DFT results

Q: What does PBE0 give for InAlPAs (P3m1) (+1.5% shear strain between [1-100] and [0001])?
A: The calculated band gap is 2.36 eV.

Task: estimate the TPSSh result for tetragonal NaLi₂AgI₄ (#121) (-4.5% uniaxial strain along [110]).
Answer: calculated band gap 4.02 eV

Task: estimate the r2SCAN+D3(BJ)-ATM result for monoclinic LuNbO₄ (#14).
Answer: calculated band gap 2.52 eV

Q: What does DFT-HSE06 give for tetragonal Rb₂SeCl₄IBr (#107) (-1.2% biaxial strain in the (110) plane)?
A: The calculated band gap is 2.33 eV.

Q: What does DFT-HSE06 give for Cd2Hg3SSeTe3 (Cm)?
A: The calculated band gap is 0.25 eV.

Q: What does r2SCAN0 give for rhombohedral ordered Cd₀.₇₅Hg₀.₂₅Se (#160) (on the lattice of Cd3HgS4)?
A: The calculated band gap is 2.03 eV.

Task: estimate the sX-LDA result for monoclinic CdHgZn₂S₄ (#8) (-0.75% uniaxial strain along [010]).
Answer: calculated band gap 1.70 eV

Q: What does HSE06+D3(BJ) give for 3R-Lu₂CCl₂ (at 1.5 GPa)?
A: The calculated band gap is 1.66 eV.

Q: What does DFT-HSE06 give for orthorhombic Cu₂In (#63) (at 2 GPa)?
A: The calculated band gap is 0.00 eV.

Q: What does SCAN give for monoclinic Na₂TiCrS₄ (#10)?
A: The calculated band gap is 0.00 eV.

Task: estimate the evGW0@r2SCAN result for tetragonal CaFe₂S₄ (#87).
Answer: calculated band gap 3.54 eV

Task: estimate the HSE03 result for Ta2MoAlN2 (P4/nmm).
Answer: calculated band gap 0.00 eV